Computed values

At the AM05 level, As substituting for N (site 4 of 4) in Nb4W3C3N4 in P3m1 (25% As) shows a near-Fermi-level density of states (DOS, window half-width ≈ 0.4 eV) of 0.280 states/eV per atom.
At the r²SCAN+D3(BJ) level, a substitutional indium impurity at the gallium site (site 1 of 2) in tetragonal Ga₄Al₂P₃As₃ in P-4m2 (1 out of 16) (remark: doubtful: it includes the strain energy of another functional's geometry) shows a substitution energy of 0.39 eV.
At the r2SCAN meta-GGA level, Li substituting for Ga in zinc-blende GaN in F-43m (1 in 16) shows a lattice parameter a of 4.504 Å, an average nearest-neighbor distance at the 4-coordinate dopant site of 2.061 Å and a relative change in mean atomic volume of 0.384 %.
At the r²SCAN+D3(BJ) level, a sheet of PH4Br in P4/nmm (2 layers) shows a cleavage energy of 0.96 J m⁻².
According to PET-MAD-S 1.6 (machine-learned potential), a substitutional bismuth impurity at the platinum site in Cu3Au-type PtCu₃ (1 out of 8) has a substitution energy of 2.07 eV.
According to r²SCAN+rVV10, a neutral chromium vacancy (12-fold site) in hexagonal MoCr₂ in P6₃/mmc (cell size N_atoms = 36) has a near-Fermi-level density of states (DOS, window half-width ≈ 0.4 eV) of 1.219 states/eV per atom.
According to r2SCAN meta-GGA, tetragonal In₄GaNAs₄ in I-4 (remark: doubtful: the gap is so narrow that the bands may be crossed or inverted) has a computed direct band gap of 0.015 eV.
According to r²SCAN+SOC, ZrRhCuSi2 in I-4m2 has an E_form of -0.78 eV per atom.